Simulation summary

Formula  Space group  Method  Density of states within about 0.2 eV of the Fermi level [states/eV per atom]  Shear modulus (Hill average) [GPa]  Young's modulus (Hill average) [GPa]  Elastic constant C11 [GPa]  Elastic constant C12 [GPa]  Elastic constant C13 [GPa]
AsCuTe  P-3m1  DFT (PBEsol)  0.335  17.71  48.77  91.38  64.48  44.45